Computed values

PdNiAu2Sn4 intermetallic (P-3m1, trigonal), +1.2% (0001) biaxial strain by PBEsol → mean atomic volume 20 Å^3/atom